First-principles data

With r2SCAN with independent particles and HSE06's gap, at 589 nm, we obtain for LaMgZnNbN4 (space group Cc) a double refraction at 589 nm (if that is longer than the direct-gap wavelength) of 0.078 and a refractive index at 589 nm (for photon energies below the direct gap) of 2.66.

With r2SCAN+rVV10, for the best-conducting or the mean polarisation, we obtain for In3Se4 (space group R-3m) a threshold energy for interband transitions to give ε″ = 1 (most conductive or averaged polarisation) of 1.10 eV.